Sm4N2Se3 (C2/m, monoclinic) by HSE (remark: 4f levels left out) => computed electronic band gap 2.1 eV